DFT results

Q: What does RPA@PBEsol give for MnB in I41/amd (remark: doubtful: it includes the strain energy of another functional's geometry)?
A: The formation enthalpy is -0.45 eV atom⁻¹.
Experiment gives MnB (orthorhombic, Pnma) a formation enthalpy of -75.3 kJ/mol (298.15 K).

Q: What does optB88-vdW give for TiSrH₄ in R3̄m?
A: The formation enthalpy is -0.39 eV atom⁻¹.

Task: estimate the GGA-PBEsol result for BiAuCa in P6₃/mmc.
Answer: formation enthalpy -0.58 eV atom⁻¹

Q: What does PET-OMat-S (machine-learned potential) give for PbGe₂Se₃ in P2₁/m?
A: The formation enthalpy is -0.27 eV atom⁻¹.

Task: estimate the HSE result for Sn₂InPd₈ in C2/m.
Answer: formation enthalpy -0.64 eV atom⁻¹

Q: What does RPA@r²SCAN give for KScSe2 in P3m1 (remark: doubtful: it includes the strain energy of another functional's geometry)?
A: The formation enthalpy is -1.73 eV atom⁻¹.

Q: What does PET-OMat-S (machine-learned potential) give for CoMoIrRh in Pmmm?
A: The formation enthalpy is -0.15 eV atom⁻¹.

Q: What does PET-OMAD-S (machine-learned potential) give for Sn3SeTe2 in P-3m1?
A: The formation enthalpy is -0.34 eV atom⁻¹.

Task: estimate the GGA-PBEsol result for Fe₃MnTe₄ in P4̄2m.
Answer: formation enthalpy 0.10 eV atom⁻¹

Q: What does MS0 give for Ce₂GeBr₂ in P3̄m1 (remark: doubtful: it includes the strain energy of another functional's geometry)?
A: The formation enthalpy is -1.54 eV atom⁻¹.

Q: What does RPA@r²SCAN give for MoTaB in Cmcm?
A: The formation enthalpy is -0.58 eV atom⁻¹.

Q: What does MACE-MPA-0 (machine-learned potential) give for Ba3PbO5 in P-43m?
A: The formation enthalpy is -2.19 eV atom⁻¹.

Q: What does r²SCAN give for Sn₄Au₄YLa₃ in C2/m?
A: The formation enthalpy is -0.91 eV atom⁻¹.

Q: What does PET-OMat-S (machine-learned potential) give for Li₄BaAs₂ in R3̄m?
A: The formation enthalpy is -0.85 eV atom⁻¹.

Task: estimate the PET-MAD-S 1.6 (machine-learned potential) result for ordered MgCuP₀.₅As₀.₅ in P6̄m2.
Answer: formation enthalpy -0.39 eV atom⁻¹

Q: What does MS0 give for HfTa2VC3 in R3m (remark: doubtful: it includes the strain energy of another functional's geometry)?
A: The formation enthalpy is -0.51 eV atom⁻¹.

Task: estimate the PET-MAD-S 1.6 (machine-learned potential) result for Hf6PtSn in P3.
Answer: formation enthalpy -0.38 eV atom⁻¹

Task: estimate the DFT-LDA result for IrCuCs₂Cl₆ in Fm3̄m (remark: doubtful: it includes the strain energy of another functional's geometry).
Answer: formation enthalpy -1.37 eV atom⁻¹

Task: estimate the rev-vdW-DF2 result for H₂Pb₂O₃ in P3̄m1.
Answer: formation enthalpy -1.04 eV atom⁻¹

Task: estimate the PET-MAD-S 1.6 (machine-learned potential) result for GaMo₄SiC₂ in P6̄m2.
Answer: formation enthalpy -0.14 eV atom⁻¹

Task: estimate the r²SCAN result for Ni₂CuIO₆ in R3 (remark: doubtful).
Answer: formation enthalpy -0.68 eV atom⁻¹

Task: estimate the RPA@r²SCAN result for cubic GaLaO₃.
Answer: formation enthalpy -2.91 eV atom⁻¹

Task: estimate the HSE result for ordered Cd₀.₄Hg₀.₆S₀.₆Se₀.₄ in R3̄m (remark: doubtful: it includes the strain energy of another functional's geometry).
Answer: formation enthalpy -0.23 eV atom⁻¹

Q: What does HSE give for Ir₂FeIn in Fm3̄m (remark: doubtful: it includes the strain energy of another functional's geometry)?
A: The formation enthalpy is -0.29 eV atom⁻¹.

Task: estimate the SevenNet-l3i5 (machine-learned potential) result for GaCoIrV in F4̄3m.
Answer: formation enthalpy -0.38 eV atom⁻¹

Task: estimate the optB88-vdW result for Al₄Pt₂Mo in R3̄m (remark: doubtful: it includes the strain energy of another functional's geometry).
Answer: formation enthalpy -0.73 eV atom⁻¹

Task: estimate the r²SCAN result for CuInCs₄As₂ in C2/m.
Answer: formation enthalpy -0.32 eV atom⁻¹

Q: What does vdW-DF-C09 give for Ge₂Ga₂Te₅ in P3̄m1?
A: The formation enthalpy is -0.18 eV atom⁻¹.

Task: estimate the PET-MAD-S 1.6 (machine-learned potential) result for HfS₂ in Fd3̄m (remark: doubtful: it includes the strain energy of another functional's geometry).
Answer: formation enthalpy -1.83 eV atom⁻¹

Q: What does DFT-LDA give for YBa₄SbO₈ in Cmmm (remark: doubtful: it includes the strain energy of another functional's geometry)?
A: The formation enthalpy is -2.99 eV atom⁻¹.

Q: What does HSE give for TiGeSi₂O₈ in Pm (remark: doubtful: it includes the strain energy of another functional's geometry)?
A: The formation enthalpy is -2.60 eV atom⁻¹.

Task: estimate the HSE06+D3(BJ) result for ZrOTe in P6₃mc (remark: doubtful: it includes the strain energy of another functional's geometry).
Answer: formation enthalpy -2.13 eV atom⁻¹